Calculated properties

Compound; Symmetry; System; Functional; Lowest Γ-point phonon frequency excluding acoustic modes (imaginary reported as negative) [cm-1]
rock-salt ZrN; Fm-3m; +1.6% biaxial strain in the (001) plane; PET-OMAD-S (machine-learned potential); 455.1
SnGe2SiO8; Cmmm; -; rigid-ion Morse (force field); 120.1
Cu6InSn; P4/mmm; -; MACE-MPA-0 (machine-learned potential); 81.94
TiCuAl2; R3m, no. 160; -; PET-OMat-S (machine-learned potential); 86.52
CaZrTe3; P6_3/mmc, no. 194; -; PET-OMat-S (machine-learned potential); -133.7
Cd4Zn4Te7Se; P3m1, no. 156; -; Stillinger-Weber (force field); 56.98
AlB2-type NbB2; -; under uniaxial strain of +2% in the [0001] direction, other dimensions fixed; PBEsol; 414.9
Pb3Si3N8; P-6, no. 174; -; MACE-MPA-0 (machine-learned potential); -97.54